[r²SCAN] cubic Fe3Ni in Fm-3m: volume = 12 Å³ per atom